Computed values

According to vdW-DF-C09, alpha-CuV2O6 (100) (film thickness 13.3 Å) has an E_vac − EF of 6.20 eV.